Compound  Symmetry  Functional  Result
LiZr3Te6  P-31m  r2SCAN+rVV10  unscreened plasma frequency along a 3.12 eV; ħω_p,b 3.12 eV; Drude plasma frequency for E ∥ c 1.14 eV; maximum plasma frequency over all directions 3.12 eV
NaHf3S6  C2/m  r2SCAN+rVV10  unscreened plasma frequency along a 3.31 eV; ħω_p,b 3.33 eV; Drude plasma frequency for E ∥ c 1.30 eV; maximum plasma frequency over all directions 3.33 eV
La3Nb8O24  C2/m  r2SCAN  unscreened plasma frequency along a 2.21 eV; ħω_p,b 2.41 eV; Drude plasma frequency for E ∥ c 0.98 eV
CuHg2Te3  Imm2  r2SCAN+rVV10  unscreened plasma frequency along a 3.31 eV; ħω_p,b 3.09 eV; Drude plasma frequency for E ∥ c 3.21 eV; maximum plasma frequency over all directions 3.31 eV
L11 silver antimony telluride  -  r2SCAN+rVV10  unscreened plasma frequency along a 2.78 eV; ħω_p,b 2.78 eV; Drude plasma frequency for E ∥ c 2.79 eV; maximum plasma frequency over all directions 2.79 eV
Ba2Bi  I4/mmm  r2SCAN+rVV10  unscreened plasma frequency along a 2.25 eV; ħω_p,b 2.25 eV; Drude plasma frequency for E ∥ c 0.52 eV; maximum plasma frequency over all directions 2.25 eV
TlHfTe2  R-3m  r2SCAN+rVV10  unscreened plasma frequency along a 4.04 eV; ħω_p,b 4.04 eV; Drude plasma frequency for E ∥ c 1.55 eV; maximum plasma frequency over all directions 4.04 eV
Nb3P2  Pnma  r2SCAN+rVV10  unscreened plasma frequency along a 3.01 eV; ħω_p,b 3.08 eV; Drude plasma frequency for E ∥ c 2.98 eV; maximum plasma frequency over all directions 3.08 eV
BaRh  Cmcm  r2SCAN+rVV10  unscreened plasma frequency along a 2.33 eV; ħω_p,b 1.97 eV; Drude plasma frequency for E ∥ c 4.44 eV; maximum plasma frequency over all directions 4.44 eV
Sc4Ru3Ga  R-3m  r2SCAN+rVV10  unscreened plasma frequency along a 3.94 eV; ħω_p,b 3.94 eV; Drude plasma frequency for E ∥ c 3.79 eV; maximum plasma frequency over all directions 3.94 eV